Computed values

The (11-20) surface of In4P3Sb (space group R3m) (10.7 Å film) was studied in SCAN+rVV10, where its calculated Eg equals 0.93 eV.